Computed values

Sn$_{2}$(BF$_{4}$)F$_{3}$ (space group Pnma) by r²SCAN+rVV10 shifted to the HSE06 gap → n(0) 1.66, electronic contribution to the dielectric constant 2.74, real part of the complex refractive index at 589 nm 1.69, long-wavelength Δn 0.017, birefringence at 589 nm 0.019, Abbe no. 29
Na$_{3}$Cr$_{2}$TiS$_{6}$ (space group C2/m) by r²SCAN shifted to the HSE06 gap → theoretical absorption onset energy minus bandgap 0.02 eV, photon energy hν at the 10 per micron onset of direct absorption 3.26 eV, 589 nm absorption coefficient due to k-conserving transitions 2.7 per μm, limiting efficiency of a 0.5-micrometre-thick solar cell based on the direct absorption spectrum 17.2 %
TlBiVCl6 (space group P-31c) by r²SCAN+U+rVV10 → average QTAIM charge of Tl 0.79 e, average QTAIM charge of Bi 1.76 e, average QTAIM charge of V 1.45 e, average QTAIM charge of Cl -0.67 e
K2Mg(CO3)2·4H2O (space group P21/c) by r²SCAN+rVV10 shifted to the HSE06 gap → photon energy hν at the 1 per micron onset of direct absorption 7.87 eV, theoretical absorption onset energy minus bandgap 1.08 eV, photon energy hν at the 10 per micron onset of direct absorption 8.65 eV, 589 nm absorption coefficient due to k-conserving transitions 0.00 per μm, limiting efficiency of a 0.5-micrometre-thick solar cell based on the direct absorption spectrum 0.0 %